DFT results

r2SCAN+rVV10 run on ruthenium substituted on a Ti site at the CSL interface between C54-type TiSi2(001) and bilayer graphene, substituting on the most open Ti site, one solute atom per 0.59 nm², matched at 1:4 surface cells, rotated by 0.1°, graphene strained by -2.8% and -3.4%, with a the shortest axis and c the longest (remark: not checked against measurements; an idealized interface, with no sites tried inside the graphene) finished: E_seg vs. substitutional solute in bulk TiSi2 (E_seg < 0: segregation favored) = -0.29 eV
r2SCAN run on substitutional P on a Si site at the C54 TiSi2(001)/N-terminated TiN(111) coincidence interface, substituting on the most compressed Si site, one solute atom per 1.38 nm², matched at 7:19 surface cells, rotated by 4.2°, TiN strained by -3.1% and -3.6%, with a the shortest axis and c the longest (remark: not checked against measurements; an idealized interface, with no sites tried inside the TiN; may depend strongly on the coverage) finished: E_seg vs. substitutional solute in bulk TiSi2 (E_seg < 0: segregation favored) = 0.81 eV
r2SCAN run on Mn substituting for Ti at the coincidence interface of C54 TiSi2(001) with Si-terminated 3C-SiC(111), substituting for Ti 0.8 Å from the interface plane, one solute atom per 0.59 nm², matched at 3:7 surface cells, rotated by 10.7°, SiC strained by 1.6% and 1%, with a the shortest axis and c the longest (remark: not checked against measurements; an idealized interface, with no sites tried inside the SiC) finished: E_seg vs. substitutional solute in bulk TiSi2 (E_seg < 0: segregation favored) = -0.15 eV